{"formula": "AsH4Sb3Sr4", "sg": "#8", "xc": "DFT (r2SCAN)", "mean distance from As to its nearest neighbour [Å]": 1.546, "mean distance from Sb to its nearest neighbour [Å]": 1.750}
{"formula": "ordered PtAs0.5P1.5", "sg": "#4", "xc": "DFT (r2SCAN)", "mean distance from As to its nearest neighbour [Å]": 2.278}
{"formula": "ordered TaAs1.25P0.75", "sg": "#1", "xc": "DFT (r2SCAN)", "mean distance from As to its nearest neighbour [Å]": 2.538}
{"formula": "AlAsBGaInSb3", "sg": "#6", "xc": "DFT (r2SCAN)", "mean distance from As to its nearest neighbour [Å]": 2.354, "mean distance from Sb to its nearest neighbour [Å]": 2.406}
{"formula": "Ba2SrIn2As4", "sg": "C2/m", "xc": "hybrid DFT (HSE06)", "mean distance from As to its nearest neighbour [Å]": 2.659}